Calculated properties

## Zn at the Σ7 symmetric tilt GB with (321) boundary plane and [$\bar{1}$11] rotation axis in fcc Ir, one solute per 0.83 nm² of GB, occupying the most loosely packed Ir site
r2SCAN results
remark: this method missed its lab check
energy of the segregated solute minus that of the solute on a substitutional site in bulk Ir: -0.14 eV